Simulation summary

Crystal; Symmetry; System; Method; Remark; Result
ruthenium chromium phosphide (RuCrP₂); Pmc2₁; (110) facet, 8.1 Å slab; r²SCAN; -; work function φ 5.1 eV
(110)-oriented Ga₂NP surface; Pmc2₁; 15.2 Å slab; HISS; -; calculated minimum direct band gap 2.307 eV
CoI₂O₆; P2₁; N at the O position (site 1 of 6), 1/24 substitution; r2SCAN+rVV10; -; "net μ_spin per cell 13 μ_B; maximum local spin moment 2.787 μ_B"
α-As₂Te₃; -; S at the As position (3-fold site), 1/12 substitution; r2SCAN+D3(BJ); -; "unit-cell parameter a 14.51 Å; lattice parameter b 4.048 Å; lattice constant c 9.978 Å; ⟨d⟩ from the doped site to its 3 NNs 2.619 Å; lattice volume change on a per-atom basis -0.058 %"
strontium titanium rhodium oxide (Sr₃Ti₂RhO₉); P3̄m1; Bi at the Ti position, 1/6 substitution; HISS; -; "net μ_spin per cell 2 μ_B; maximum local spin moment 0.422 μ_B"
Mo₃TaS₇Se; P3m1; As at the Se position, 1/4 substitution; rVV10; -; substitutional energy 1.4 eV
niobium vanadium oxide (NbVO₅); Pnma; P at the O position (site 4 of 4), 1/20 substitution; PBEsol+U; -; "net μ_spin per cell 1 μ_B; maximum local spin moment 0.340 μ_B"
ordered Ga₀.₂₅Al₀.₇₅As₀.₇₅Sb₀.₂₅; P3m1; -; TPSS; -; calculated energy band gap 0.3 eV
HfWO5; Pm; neutral O vacancy (site 5 of 10), 28-atom cell; AM05; doubtful: the moment doesn't fit the electron count, so bands are partly filled on this k-mesh; "net μ_spin per cell 1.482 μ_B; maximum local spin moment 0.738 μ_B"
tungsten chromium aluminum carbide (WCr₃Al₂C₂); P3m1; -; PBEsol; -; "N(E) within ~0.2 eV of EF 0.779 states/eV per atom; polycrystalline shear modulus in the Voigt-Reuss-Hill approximation 139.6 GPa; VRH-averaged elastic modulus E 342.2 GPa; elastic modulus C11 391.8 GPa; elastic modulus C12 100.3 GPa; elastic modulus C13 128.2 GPa"
Pd-Ni-Au-Sn compound Pd₂NiAu₃Sn₆; C2/m; (110) facet, 12.1 Å slab; PBEsol; -; work function φ 4.4 eV
GeS; -; In at the Ge position in a sheet, 1/16 substitution; r²SCAN; -; "net μ_spin per cell 1 μ_B; maximum local spin moment 0.215 μ_B"
Mg-Sc-Zr-Ir compound MgScZrIr; F4̄3m; -; r2SCAN+D3(BJ)-ATM; -; V/N 19 Å3/atom
ordered Ru₂Ta₁.₅Nb₀.₅C₃; P1; -; r²SCAN; -; formation enthalpy -0.2 eV per atom
yttrium scandium nitride (YSc₂N₃); Pmmn; -; r2SCAN+SOC; doubtful; effective mass of electrons 0.22 m_0
K2NiF4-type ZrBa₂O₄; -; As at the O position (next to 2 Zr), 1/20 substitution; HSEsol; -; "net μ_spin per cell 1 μ_B; maximum local spin moment 0.467 μ_B"
Pt-Al compound Pt₂Al₃; P3̄m1; Zn at the Pt position, 1/18 substitution; r²SCAN; -; N(E) within ~0.4 eV of EF 0.164 states/eV per atom
CoCuAl3; R3m; Pb substituting for Al (next to 3 Co), 1 in 21; HSE12; -; "N(E) within ~0.4 eV of EF 0.265 states/eV per atom; spin polarization near the Fermi level -11.03 %; net μ_spin per cell 12.38 μ_B; maximum local spin moment 1.900 μ_B"
Ni-Ag-Al compound NiAgAl₃; R3m; (112̄0) facet, 5.7 Å slab; PBEsol; -; surface energy 1.3 J/m²
La-Pd-Ni-Ga compound La₂Pd₃NiGa₂; P3m1; neutral Pd self-interstitial, 32-atom host supercell; r2SCAN+rVV10; doubtful: a label or description may not fit the structure that was computed; N(E) within ~0.4 eV of EF 0.567 states/eV per atom
GeSi13C2; Cm; -; r2SCAN+SOC; -; N(E) within ~0.4 eV of EF 0.083 states/eV per atom
(101̄0)-oriented Ba₃Se₂Po surface; P3̄m1; 16.4 Å slab; HSE06; -; IP 4.3 eV
cesium thorium iodide (Cs₂ThI₆); Fm3̄m; (111) facet, 13.7 Å slab; PBEsol; -; electron affinity 2.8 eV
calcium gold germanide (CaAu₆Ge₂); P4/mmm; Pd at the Au position (12-fold site), 1/24 substitution; HSE06; doubtful; substitutional energy -0.4 eV